Task: estimate the DFT (PBEsol) result for YZrBi in I4/mmm.
Answer: modulus of rigidity (G) 38 GPa and Young's modulus (Y) 99 GPa

Task: estimate the DFT (r2SCAN) result for the (100) surface of ZrSiO4 in I41/amd.
Answer: E_ads(H) on an anion 1.43 eV

Task: estimate the DFT (r2SCAN) result for the (10-11) surface plane of MnRuAs in P-62m, #189.
Answer: specific surface energy 1.4 J/m2

Q: What does r2SCAN+U give for Ca₁₂Fe₄Al₄Zr₇GeSi₄O₄₈ in P1, #1?
A: The bulk elastic modulus is 134 GPa.

Q: What does hybrid DFT (HSE06) give for La7Ga16TaO36 in P1?
A: The computed band gap is 2.2 eV.

Task: estimate the band alignment in G0W0 (on r2SCAN's bands) result for the (0001) surface plane of BiAsSe₃ in R3m, #160.
Answer: E_vac − E_VBM at the G0W0 level 5.91 eV, EA (G0W0) 5.38 eV, G0W0 driving force for photocatalytic hydrogen evolution at pH 7 -1.36 eV, G0W0 driving force for oxygen evolution at pH 7 0.65 eV and limiting driving force for water splitting at pH 7 on the most stable surface (G0W0) -1.36 eV

Q: What does r2SCANh give for Sr₂₃PdSn₄O₃₂ in P2/m, #10 (spin polarization neglected)?
A: The calculated density is 5.04 g/cm³.

Task: estimate the DFT (r2SCAN) result for Mg₂Rh₃In in Cmmm, #65.
Answer: modulus of rigidity (G) 75 GPa and Young's modulus (Y) 193 GPa

Q: What does DFT (r2SCAN) give for rocksalt ScBi in Fm-3m, #225?
A: The calculated density is 7.77 g/cm³, the decomposition energy ΔEd (compound minus competing phases) is 9 meV per atom, the cohesive energy is 3.99 eV per atom and the density of states at the Fermi level is 0.15 per eV per atom.

Task: estimate the r2SCAN+rVV10 result for NaSnN in P6₃mc, #186.
Answer: calculated density 5.01 g/cm³, decomposition energy ΔEd (compound minus competing phases) -18 meV per atom and cohesive energy 3.36 eV per atom

Q: What does DFT (r2SCAN) give for a dilute Ta impurity in eta-Hf₃N₂ in R-3m, #166?
A: The enthalpy of solution of Ta is 0.29 eV, the Ta dissolution enthalpy under solute-saturated conditions is 0.29 eV and the ΔV_rel(Ta) is -3.5 Å³.

Task: estimate the DFT (r2SCAN) result for the (110) surface of Pd3Ag2S in P4132.
Answer: specific surface energy 1.0 J/m2

Q: What does hybrid DFT (HSE06) give for LaSb₃O₉ in Cmcm, #63?
A: The computed band gap is 3.5 eV.

Task: estimate the hybrid DFT (HSE06) result for SrZrGeO₅ in C2/c, #15.
Answer: volume per atom 14 Å3/atom

Task: estimate the DFT (r2SCAN) result for Mg₂SCl₂ in P-3m1, #164.
Answer: computed band gap 4.7 eV

Task: estimate the r2SCAN+rVV10 result for the (1 1 0) surface plane of InSb.
Answer: electron affinity (semilocal DFT) 4.32 eV and ionization potential (semilocal DFT) 4.65 eV
Experiment gives the (110) surface of InSb (F-43m) an electron affinity of 4.59 eV (single crystal, (110) face, photoelectric threshold minus gap) and an ionisation energy of 4.77 eV (single crystal, (110) face, 300 K, p-type, 5e14 cm-3, photoelectric emission).